First-principles data

| Crystal | System | Theory | Remark | Result |
|---|---|---|---|---|
| single Ga-for-Ta substitution 3.3 Å under the terminating Si plane of TaSi2(10-12) | - | rev-vdW-DF2 | - | height of the gallium atom over the uppermost atoms of the pristine surface -3.22 Å; Ga offset from the lattice site 0.45 Å; d_min(Ga–Si) 2.53 Å; d_min(Ga–Ta) 2.89 Å; AIM atomic charge q_Ga 0.19 e; maximum host-atom displacement 0.25 Å |
| Ga in place of one Mo atom 4.6 Å below the Mo/Si-terminated tetragonal MoSi2(110) surface | - | rev-vdW-DF2 | - | height of the gallium atom over the uppermost atoms of the pristine surface -4.23 Å; Ga offset from the lattice site 0.33 Å; d_min(Ga–Si) 2.60 Å; d_min(Ga–Mo) 2.96 Å; AIM atomic charge q_Ga 0.24 e; maximum host-atom displacement 0.26 Å |
| Ga_Ni in NiSi(111) (Ni/Si-terminated, site depth 0.5 Å) | crystal axes b, a, c in order of increasing length | rev-vdW-DF2 | a host atom moved far off its site | height of the gallium atom over the uppermost atoms of the pristine surface -0.32 Å; Ga offset from the lattice site 0.36 Å; d_min(Ga–Ni) 2.47 Å; d_min(Ga–Si) 2.54 Å; AIM atomic charge q_Ga 0.24 e; maximum host-atom displacement 1.24 Å |